First-principles data

Eu$_2$TeI$_2$ in R$\bar{3}$m | r2SCAN+rVV10 | layer electron affinity: 3.87 eV | layer net moment: 14 μB per formula unit | layer thickness between outermost nuclei: 7.45 Å | layer strain when freed: 0.0 % | layer spacing in the crystal: 10.77 Å | shortest contact between layers: 4.28 Å
Sm3InS6 in Pnnm, (010) slab, Sm termination above S and S, from the bulk band edges | r2SCAN meta-GGA (remark: 4f levels left out) | ionization potential: 5.05 eV
GaNdBaO$_4$ in P2$_1$2$_1$2$_1$, vanadium at the gallium position, optimal growth conditions for forming the defect | r2SCAN with HSE06 band edges | formation energy with Fermi level at valence band top (charge -4): 20.09 eV
rutile GeO2 in P42/mnm, N on O's site next to interstitial H | HSE06 hybrid DFT (remark: N_O–H_i(+6) can rearrange into a lower defect; N_O–H_i(+6) may not be converged; the host may rearrange around N_O–H_i(+6); N_O(+5) can rearrange into a lower defect; N_O(+5) may not be converged; the host may rearrange around N_O(+5)) | binding energy (positive if they attract) (N_O(+5) + H_i(+1) → N_O–H_i(+6)): -1.11 eV
6H-perovskite Ru$_2$LaBa$_3$O$_9$ | r2SCAN meta-GGA | energy above hull: 0.0 meV/atom | cohesive energy: 5.67 eV/atom | density: 6.40 g/cm³
ordered Hg$_{0.75}$Cd$_{0.25}$Te in Pmn2$_1$, (010) surface, top layer Hg$_2$Te$_2$, then HgCdTe$_2$ | r2SCAN+rVV10 | surface energy: 0.22 J/m²
cubic K$_3$Sb in Fm$\bar{3}$m, self-localized electron | r2SCAN+rVV10 (remark: no self-trapped carrier was found) | trapping energy: 0.00 eV
SrGe$_4$O$_9$ in P321, neutral v$_{O}$ defect, Wyckoff position 3f at (0.51, 0, 0.5), in the O-rich limit | r2SCAN meta-GGA | unrelaxed formation energy: 4.53 eV | change of net moment: 0.0 μB
ordered ZnTe$_{0.5}$S$_{0.5}$ in Cm, F$_{Te}$ defect, Wyckoff position 2a (0.43, 0, 0.79) | DD-RSH-CAM | transition level above valence band (+1/-1): 1.79 eV | transition level below conduction band (+1/-1): 0.74 eV
MnTe$_2$ in Pnnm, (100) surface, top layer Te, then Mn | r2SCAN meta-GGA | outer atoms move out from slab middle (Te): -0.50 Å
Zn$_2$AgLa$_3$ in P4/mmm, (001) surface, top layer Ag, then La | r2SCAN meta-GGA | work function: 4.04 eV
ordered ZnSe$_{0.5}$S$_{0.5}$ in R3m, (11$\bar{2}$0) surface, top layer Zn$_2$SeS, then Zn$_2$SeS, from the bulk band edges | r2SCAN meta-GGA | electron affinity: 3.93 eV
RuAg$_2$O$_2$F$_4$ in C2/m, (20$\bar{1}$) surface, top layer 2 F, then Ag | r2SCAN+rVV10 | tensile surface stress averaged over directions: -0.3 N/m
Sc2SeS2 in Immm, interstitial Sc | r2SCAN with HSE06 band edges (remark: further charges may be stable) | unpaired electrons (charge +3): 0.00 | unpaired electrons (charge +2): 1 | unpaired electrons (charge +1): 2
Sc3Fe2Si3 in Cmcm, (010) surface, ending in 2 Sc over 2 Si | r2SCAN meta-GGA | work function: 3.22 eV
GaSb, Te$_{Sb}$-v$_{Sb}$ | HSE06 hybrid DFT (remark: the host may rearrange around Te_Sb–v_Sb(+2); Te_Sb–v_Sb can rearrange into a lower defect; v_Sb can rearrange into a lower defect) | binding energy (positive if they attract) (Fermi level at the valence band's top): 0.04 eV
FeB-type LaSi, (001) surface, top layer LaSi, then LaSi | r2SCAN meta-GGA | surface energy: 0.94 J/m²
GaP, S$_{P}$-H$_{i}$ | HSE06 hybrid DFT | net spin moment (charge +2): 0 μB | net spin moment (charge 0): 0 μB
Ba$_3$P$_2$O$_8$ in R$\bar{3}$m, O$_{i}$ defect | DD-RSH-CAM | transition level above valence band (+2/+1): 1.86 eV | transition level below conduction band (+2/+1): 7.20 eV | transition level above valence band (+1/0): 2.29 eV | transition level below conduction band (+1/0): 6.76 eV | transition level above valence band (0/-1): 4.54 eV | transition level below conduction band (0/-1): 4.51 eV
ZnIrRhTi in F$\bar{4}$3m, (100) surface, top layer RhIr, then TiZn | r2SCAN meta-GGA | work function: 4.41 eV
C14H6K2O18Tb2 in P-1, (001) surface, ending in O over O and C, from the bulk band edges | r2SCAN+rVV10 (remark: 4f levels left out) | ionization potential: 7.31 eV
Mg$_6$Ge$_2$Si in Immm, (110) surface, top layer 3 Mg, then Ge$_2$Si, from the bulk band edges | HSE06 hybrid DFT | electron affinity: 2.80 eV
1T-HfSe2 in P-3m1, Zr on Hf's site, in the growth that favours it most | r2SCAN+rVV10 with HSE06 band edges | formation energy with Fermi level in mid gap: 0.02 eV
Mg$_{0.625}$Cr$_{0.375}$O in Fm$\bar{3}$m, statistically disordered mixed crystal | r2SCAN meta-GGA (remark: The cell didn't keep the structure that is given, since it was strained by 7%, so its values are those of a distorted form) | volume: 9.9 Å³ per atom
Sc2GeSe4 in Fd-3m, self-trapped electron | r2SCAN+rVV10 (remark: no self-trapped carrier was found) | trapping energy: 0.00 eV
ReNbSi in Ima2, (101) surface, top layer 2 Si, then 2 Nb | r2SCAN meta-GGA | work function: 4.49 eV
ordered InAs$_{0.25}$P$_{0.75}$ in Amm2, neutral v$_{As}$ defect, μ_As at the As-rich limit | r2SCAN+rVV10 | formation energy: 2.84 eV
Sn$_3$Ba$_9$N$_2$ in P$\bar{3}$m1, (10$\bar{1}$0) surface, top layer a half-occupied layer of BaSn, then 2 Ba | r2SCAN meta-GGA | work function: 2.48 eV
ZnInAlTe$_4$ in I$\bar{4}$, statistically disordered mixed crystal | r2SCAN+rVV10 | mean nearest neighbour distances (In–Te): 2.80 Å | mean nearest neighbour distances (Al–Te): 2.64 Å
CuMgVO4 in Cmcm, (010) surface, ending in 2 O over Cu, from the bulk band edges | r2SCAN meta-GGA | electron affinity: 4.46 eV
HfMnCuSe$_4$ in Imma, (110) surface, top layer Cu, then MnHfSe$_4$ and, on the other side, top layer MnHfSe$_4$, then Cu | r2SCAN meta-GGA | mean surface energy: 0.49 J/m² | mean tensile surface stress averaged over directions: 1.2 N/m
kotoite-type Mg$_3$B$_2$O$_6$, Be$_{B}$ defect, optimal growth conditions for forming the defect | r2SCAN with HSE06 band edges | formation energy with Fermi level at valence band top (charge +1): 1.76 eV | formation energy with Fermi level at valence band top (charge 0): 2.31 eV | formation energy with Fermi level at valence band top (charge -1): 3.92 eV